Calculated properties

Calculations on an O atom (bonded to 4 Zn; 3.15 Å from the defect) at interstitial H (charge -1; as H on metal; nearest metals In at 1.8 Å, Zn at 2.7 Å, Zn at 2.7 Å, Ga at 2.9 Å and Ga at 3.3 Å) in low-density a-InGaZnO4 (ρ = 5.24 g/cm³) with HSE06 on r²SCAN geometries (remark: such values missed their lab check; a learned potential made the glass; usually not the lowest form at this charge) yield a C_Q(¹⁷O) of 1.24 MHz.
With HSE06 on r²SCAN geometries, we obtain for an O atom (bonded to 1 In, 1 Ga and 1 Zn; 3.10 Å from the defect) at an O vacancy holding one H (charge -1; as H on metal; the missing O was bonded to 3 In and 1 Zn; nearest metals Zn at 1.9 Å, In at 2.2 Å, In at 2.2 Å, In at 2.8 Å and Zn at 3.5 Å) in amorphous In-Ga-Zn oxide (In:Ga:Zn = 2:1:1) (remark: such values missed their lab check; a learned potential made the glass; it may ionize in a larger cell; metals trap two of the electrons, and in HSE06 such forms are almost never as stable as charge +1) a C_Q(¹⁷O) of 6.28 MHz.
With r2SCAN meta-GGA, we obtain for an O atom (bonded to 2 In and 2 Ga; 3.56 Å from the defect) at an O vacancy holding one H (charge -1; as H on metal; the missing O was bonded to 3 In; nearest metals In at 1.8 Å, In at 1.9 Å, In at 2.1 Å, Ga at 3.5 Å and In at 3.7 Å) in amorphous In-Ga-Zn-O (In:Ga:Zn = 3:1:1) (remark: such values missed their lab check; a learned potential made the glass; it may ionize in a larger cell; metals trap two of the electrons, and in HSE06 such forms are almost never as stable as charge +1) a C_Q(¹⁷O) of 3.80 MHz and an EFG asymmetry parameter η of 0.64.
With LAK on r²SCAN geometries, we obtain for an O atom (bonded to 2 In and 2 Zn; 3.25 Å from the defect) at an O vacancy (charge 0; the missing O was bonded to 3 In and 1 Zn; nearest metals Zn at 1.6 Å, In at 2.0 Å, In at 2.2 Å, In at 2.4 Å and In at 3.6 Å) in amorphous In-Ga-Zn oxide (In:Ga:Zn = 5:1:3) (remark: such values missed their lab check; a learned potential made the glass; it may ionize in a larger cell) a C_Q(¹⁷O) of 2.55 MHz.
Calculations on an O atom (bonded to 2 Ga and 1 Zn; 2.87 Å from the defect) at an O vacancy holding two H (charge +2; as one H on metal and a hydroxyl; the missing O was bonded to 1 In, 1 Ga and 2 Zn; nearest metals Ga at 1.7 Å, Zn at 2.1 Å, Zn at 2.3 Å, In at 2.8 Å and Ga at 3.5 Å) in amorphous In-Ga-Zn oxide (In:Ga:Zn = 1:3:2) with HSE06 on r²SCAN geometries (remark: such values missed their lab check; a learned potential made the glass) yield a C_Q(¹⁷O) of 4.27 MHz.
With LAK on r²SCAN geometries, we obtain for an O atom (bonded to 2 In and 1 Zn; 3.22 Å from the defect) at an O vacancy holding one H (charge +1; as H on metal; the missing O was bonded to 3 In; nearest metals In at 1.8 Å, In at 2.2 Å, In at 2.3 Å, In at 3.2 Å and In at 3.6 Å) in amorphous In-Ga-Zn-O (In:Ga:Zn = 10:1:1) (remark: such values missed their lab check; a learned potential made the glass) a C_Q(¹⁷O) of 3.71 MHz.
With LAK on r²SCAN geometries, we obtain for an O atom (bonded to 3 In and 1 Zn at 1.98 to 2.24 Å) in amorphous In-Ga-Zn oxide (In:Ga:Zn = 2:2:1) (defect-free, quenched sample 1) (remark: such values missed their lab check; a learned potential made the glass; the sign means little, as η is near 1) a C_Q(¹⁷O) of -1.53 MHz.
Calculations on an O atom (bonded to 4 In; 2.73 Å from the defect) at an O vacancy holding two H (charge 0; as two H on metals; the missing O was bonded to 4 In; nearest metals In at 2.0 Å, In at 2.1 Å, In at 2.9 Å, In at 3.2 Å and In at 3.6 Å) in amorphous In2O3 with LAK on r²SCAN geometries (remark: such values missed their lab check; a learned potential made the glass; the structure isn't a minimum in HSE06) yield a C_Q(¹⁷O) of -2.00 MHz.